Compound & Space group & System & Method & Remark & Result \\
\hline
a-InGaZnO (In:Ga:Zn = 5:1:3) & - & O atom (bonded to 4 In; 2.70 Å from the defect) (the higher in coupling of 2 such) at an O vacancy holding one H (charge -1; as H on metal; the missing O was bonded to 4 In; nearest metals In at 1.8 Å, In at 1.9 Å, In at 2.1 Å, In at 2.8 Å and Ga at 3.7 Å) & r²SCAN & such values missed their lab check; a learned potential made the glass; it may ionize in a larger cell; metals trap two of the electrons, and in HSE06 such forms are almost never as stable as charge +1 & quadrupole coupling C_Q of ¹⁷O -2.40 MHz; field-gradient asymmetry η 0.89 \\
amorphous In-Ga-O with In:Ga = 1:2 & - & In atom (with a share of the trapped electrons; neighbours O at 2.06, 2.13, 2.15 and 2.45 Å; nearest metal Ga at 2.82 Å; 1.82 Å from the defect) at an O vacancy (charge 0; the missing O was bonded to 2 In and 2 Ga; nearest metals Ga at 1.5 Å, In at 1.8 Å, In at 2.2 Å, Ga at 2.5 Å and Ga at 3.7 Å) & HSE06 on r2SCAN geometries & such values missed their lab check, which had only other elements; a learned potential made the glass & quadrupole coupling C_Q of ¹¹⁵In 376 MHz; field-gradient asymmetry η 0.64 \\
clean GaAs(110) surface & - & reaction AsH3(g) → AsH2* + H* (dissociative adsorption; AsH2 goes to the Ga atom and H to the As atom) at two top atoms that face each other across a trough (bare Ga and bare As), cell cross-section 1.35 nm² parallel to the surface & rev-vdW-DF2//r2SCAN+rVV10 & r2SCAN+rVV10 missed its lab check on barriers & activation barrier (from the adsorbed state) 0.42 eV; transition-state energy (relative to the separated reactants) -0.08 eV; reverse barrier 0.24 eV \\
single O vacancy near where noncrystalline Al2O3 meets the (11-20) face of ZnO & - & 5.6 Å deep in ZnO, measured from interface 2, 4-fold coordinated by Zn & HSE & one site in one model; a metastable level; this method missed its lab check & vertical level above valence band of ZnO (charge +2 to +1) 2.77 eV; relaxation energy after the vertical transition (charge +2 to +1) 0.85 eV; vertical level above valence band of ZnO (charge +1 to +2) 0.59 eV; relaxation energy after the vertical transition (charge +1 to +2) 1.32 eV; mass-weighted displacement ΔQ between the charge states (+2/+1) 6.5 amu^½ Å \\
reaction (CH3)2NNH2* → N(CH3)2* + NH2* on Ru(0001) precovered with 3.1 Me-amd per nm² & - & 1.59 nm² cell, Me-amd: N,N'-dimethylacetamidinate & rev-vdW-DF2 & this method missed its lab check on clean surfaces' barriers; the barrier may be too high, as the path starts above the reactants' lowest state; the clean surface's cell may differ in width & energy of the transition state less that on the clean surface, both relative to the gas 2.12 eV \\
gas-phase oxidative addition Ir(hfac)(CO) + CH4 → IrH(hfac)(CH3)(CO) & - & hfac: hexafluoroacetylacetonate & PBE0-D3(BJ)//ωB97X-D3(BJ) & the same calculation in ωB97M-V missed its lab check on transition metals' reaction enthalpies & reaction enthalpy at 298 K -129.9 kJ/mol \\
sphalerite-structure GaN:(Li,P) with 12.5 at.% Li and 12.5 at.% P relative to all cations & - & σ = 0, single SQS configuration, Ga36Li6P6N48 & r2SCAN+rVV10 & - & mean Bader charge of Ga 1.65 e; mean Bader charge of P 3.43 e; mean Bader charge of Li 0.87 e; mean Bader charge of N -1.78 e \\
a-InGaZnO (In:Ga:Zn = 2:3:1) & - & Ga atom (bonded to 4 O; 1.68 Å from the defect) at an O vacancy (charge +2; the missing O was bonded to 2 Ga and 1 Zn; nearest metals Ga at 1.7 Å, Ga at 2.3 Å, Zn at 2.5 Å, Ga at 3.4 Å and Zn at 3.7 Å) & LAK on r2SCAN geometries & such values missed their lab check; a learned potential made the glass; includes a lasting rearrangement of the glass & quadrupole coupling C_Q of ⁷¹Ga 14.6 MHz \\
m-ZrO2 & - & magnesium atom occupying a zirconium lattice site (MgZr), net magnetization 1 μB (q = +1), 0 μB (q = 0) & HSE & the same atoms are lower as another defect; from an extrapolated curve; such barriers missed their lab check, and real ones can be far lower & Marcus capture barrier (electron capture at charge +1) 2.25 eV \\
amorphous Ga2O3 & - & O atom (bonded to 3 Ga; 2.63 Å from the defect) at an O vacancy holding one H (charge +1; as H on metal; the missing O was bonded to 3 Ga; nearest metals Ga at 1.7 Å, Ga at 1.9 Å, Ga at 2.3 Å, Ga at 3.0 Å and Ga at 3.7 Å) & LAK on r2SCAN geometries & such values missed their lab check; a learned potential made the glass & quadrupole coupling C_Q of ¹⁷O 5.41 MHz \\
Si2CN4 & Aea2 & Sc on C's site & r²SCAN & a lower state may be missing & unpaired electrons (charge -3) 0.0 \\
ZrSiO4 & I4_1/amd & silicon vacancy (VSi), total magnetization (μB): 1 for q = -1, 0 for q = -2, metastable minimum for q = -1 & DD-r2SCAN & one charge is never the lowest (negative U); such values missed their lab check & emission width at 0 K (electron capture at charge -1) 0.54 eV; emission width at 0 K (hole capture at charge -2) 0.59 eV \\
solid Fe(C9H15O2)3 (C9H15O2 has SMILES CCCCC(C(C)=O)=C(C)[O-]) & - & hypothetical P-1 molecular crystal with 2 formula units in the primitive cell, packing taken from the Co analog & r2SCAN+rVV10//rev-vdW-DF2 & the same calculation in rev-vdW-DF2 missed its lab check on differences between like compounds & static sublimation energy (no vibrations) 203.0 kJ/mol; sublimation enthalpy at 298 K (estimated as the static energy minus 2RT) 198.1 kJ/mol \\
a-InGaZnO (In:Ga:Zn = 3:2:1) & - & 24 O atoms (those within 4 Å of the defect) at an O vacancy with one H 6.8 Å away (charge +1; as H on metal; the missing O was bonded to 2 In, 1 Ga and 1 Zn; the metals nearest to the vacant site are Zn at 1.9 Å, In at 1.9 Å, Ga at 2.3 Å, In at 2.5 Å and In at 3.4 Å) & r²SCAN & not checked against measurements; a learned potential made the glass; includes a lasting rearrangement of the glass; without the cell's charged background, about 0.2 eV higher per unit of positive charge & mean initial-state O 1s binding-energy shift (relative to the same atoms without the defect) 0.07 eV \\
amorphous In-Ga-Zn oxide (In:Ga:Zn = 1:2:1) & - & O atom (bonded to 3 In; 3.22 Å from the defect) at an O vacancy holding one H (charge -1; as H on metal; the missing O was bonded to 2 In, 1 Ga and 1 Zn; nearest metals Zn at 1.9 Å, In at 2.3 Å, In at 2.3 Å, Ga at 2.5 Å and In at 3.4 Å) & r²SCAN & not checked against measurements; a learned potential made the glass; it may ionize in a larger cell; metals trap two of the electrons, and in HSE06 such forms are almost never as stable as charge +1; without the cell's charged background, about 0.2 eV higher per unit of positive charge; with the core hole its sign may differ & initial-state O 1s binding-energy shift (relative to its element's mean in the defect-free film) -0.68 eV; initial-state O 1s binding-energy shift (relative to the same atom without the defect) -0.10 eV \\
In_Ta in a-TaC & - & average over sites & r²SCAN & not checked against measurements; a learned potential made the glass; some hops differ from the host atom's; only 1 site gave a value; sites were chosen for an easy hop of the host's atom & activation energy of the vacancy hop relative to Ta's own (barrier difference less binding) -0.51 eV \\